Calculations on BaAl(BO3)F2 (P-62c) with r2SCAN yield a density of 4.47 g/cm³, an energy above competing phases of -22 meV/atom and a cohesive energy of 6.21 eV/atom.
With PBE, we obtain for Cs5GdTe4 (I-4) a volume of 57.5 Å³/atom.